Computed values

Task: estimate the r2SCAN+rVV10//rev-vdW-DF2 result for CH2CCHC(CH2)O* → CH2CCHCCH2* + O* on η2-CuAl(001) (Al/Cu-terminated, axis convention b < c < a) (remark: the same calculation in rev-vdW-DF2 missed its lab check; a much lower path may exist).
Answer: Ea from the adsorbed reactant 1.63 eV

Q: What does HSE06 ΔSCF give for a Zn atom (bonded to 1 H at 1.79 Å and 3 O at 1.90 to 1.98 Å; bonded to the added H; 1.4 Å into the amorphous In3GaZn2O8 from the interface) at an O vacancy with added 2 H (charge +2; 0.4 Å into the amorphous In3GaZn2O8 from the interface) in a stack of amorphous In3GaZn2O8 with an amorphous HfO2 overlayer (remark: atoms' shifts narrowly missed their lab check; one small model of the interface)?
A: The Zn 2p core-level shift with respect to the mean binding energy in the interior of a-In3GaZn2O8 without the defect is 0.84 eV.

Task: estimate the RPBE on rescaled r2SCAN geometries result for a free-standing 0.62 nm thick (010) film of TiSi2 [Fddd] (with a the shortest axis and c the longest, 9 atomic layers, both faces Si-terminated and cut 0.72 Å above the next Ti layer, with 4.9 O atoms/nm² adsorbed in an ordered layer on the top face) (remark: not checked against measurements).
Answer: adsorption energy per O atom relative to ½ O2 (negative = bound, no ZPE) -3.62 eV

Q: What does PBEsol ΔSCF on r2SCAN+rVV10 geometries give for a C atom (in C2H6GaO3; bonded to 3 H and O) of the adsorbed product of the step O-GaMe2* + O3 → O-GaMe(OOOMe)* (earlier: GaMe3 binds at O-H and loses Me as CH4) on hydroxylated (010) surface of β-Ga2O3 with OH densities of 5.8 nm⁻² (terminal) and 5.8 nm⁻² (bridging) (coverage = 0.73/nm2) (remark: not checked against measurements; the product may have lower forms)?
A: The ΔEB(C 1s) relative to gas-phase TMGa (C bound to 3 H and Ga) is 1.35 eV.

Task: estimate the RPBE on r2SCAN geometries result for Y dissolved in Al2Cu [I4/mcm] (Δμi ≤ 0 and vacancy E_f ≥ 0 as the only bounds on the rich limits, no limits from other compounds) (remark: the same calculation in r2SCAN missed its lab check; this route is in doubt).
Answer: Cu-rich equilibrium activation enthalpy of diffusion via V_Al, with its most stable site as the zero of energy 1.64 eV and activation energy for Al-vacancy-mediated diffusion at equilibrium under Al-rich conditions, referenced to the most stable site 1.86 eV

Task: estimate the DFT (r2SCAN) result for an In atom (bonded to 6 O at 2.06 to 2.37 Å) (the lower in coupling of 2 such) in amorphous oxide of In and Ga in the atomic ratio 2:1 (non-defective cell, melt-quench realization 4) (remark: such values missed their lab check, which had only other elements; a learned potential made the glass).
Answer: ¹¹⁵In C_Q -186 MHz and quadrupolar asymmetry parameter ηQ 0.69

Q: What does DFT (r2SCAN) give for a Ge dangling bond (backed by two Ge and one Si) near the interface of SiO2 on relaxed Si0.25Ge0.75(001) (0.5 Å into the Si0.25Ge0.75 from interface 2, total charge 0, reaction: Ge• + HF → Ge-F + H) (remark: one path at one site in one model; a route with other bond changes is lower; only H's modes are counted; not checked against measurements)?
A: The zero-point energy contribution to the forward reaction barrier for hydrogen (¹H) is -0.270 eV, the zero-point energy correction to the forward activation energy, with deuterium is -0.191 eV, the zero-point shift of the backward barrier, protium is -0.013 eV, the ΔE_ZPE,rev (D) is -0.009 eV, the ZPE correction to ΔE_rxn with ordinary hydrogen (protium) is -0.257 eV and the ΔZPE of reaction for D is -0.182 eV.

Q: What does hybrid DFT (HSE06) give for Al_Si-Li_i in α-quartz SiO2 [P3_221] (lowest-energy structure taken separately for each charge) (remark: not checked against measurements)?
A: The formation energy change ΔE_form of the defect in charge state 0 for a -1.5% hydrostatic change in cell volume is 49 meV, the formation energy change ΔE_form of the defect in charge state 0 for a +1.5% hydrostatic change in cell volume is -47 meV, the E_form(ε_biax = -2%) − E_form(ε_biax = 0), (001) plane, q = 0 is 151 meV, the E_form(ε_biax = +2%) − E_form(ε_biax = 0), (001) plane, q = 0 is -143 meV, the E_form(ε = -1%) − E_form(ε = 0), uniaxial σ ∥ [100], q = 0, lowest-energy orientation is 16 meV and the E_form(ε = +1%) − E_form(ε = 0), uniaxial σ ∥ [100], q = 0, lowest-energy orientation is -45 meV.